Computed values

Calculations on a (11-20)-oriented surface of LuPtP (space group #187) (4.1 Å thin film) with r2SCAN+SOC yield a surface energy σ of 1.6 J/m^2.
Calculations on a substitutional chlorine impurity at the sulfur site (Cl_S) (site 1 of 3) in Ba2TeS4 (space group #11) (1 out of 16) with BLYP (remark: doubtful: the moment doesn't fit the electron count, so bands are partly filled on this k-mesh) yield a net spin magnetisation per cell of 0.865 Bohr magnetons and a largest local magnetic moment (spin contribution) of 0.066 Bohr magnetons.
Calculations on a (100)-oriented surface of Mg2ZnS2Se (space group #36) (17.9 Å thin film) with PBEsol yield a calculated bandgap energy of 2.7 eV.
Calculations on a (110)-oriented surface of TaNi4Al5 (space group #123) (8.0 Å thin film) with r²SCAN yield a mean distance to the closest neighbouring atom of 2.459 Å, a slab thickness between the outermost nuclei of 6.205 Å and a minimum distance between any two atoms of 2.379 Å.
Calculations on the (11-20) surface of VTa2NbC4 (space group R3m) (6.2 Å film) with HISS (remark: doubtful: it includes the strain energy of another functional's geometry) yield a surface energy σ of 3.5 J/m^2.
With SOGGA, we obtain for a (11-20)-oriented surface of SrIn2P2 (space group #166) (8.2 Å thin film) a valence band maximum below the vacuum level of 3.5 eV.
Calculations on a neutral native germanium interstitial (Ge_i) in RbGeVCl6 (space group #149) (supercell size: 27 atoms) with r²SCAN yield a net spin magnetisation per cell of 8 Bohr magnetons and a largest local magnetic moment (spin contribution) of 2.388 Bohr magnetons.
With TASK, we obtain for a substitutional bismuth impurity at the tin site (Bi_Sn) in ordered LiSn0.5Ge0.5S2 (space group #8) (1 out of 4) a calculated widest gap in the density of states around EF of 1.481 eV and a calculated highest occupied to lowest unoccupied eigenvalue gap of 0.000 eV.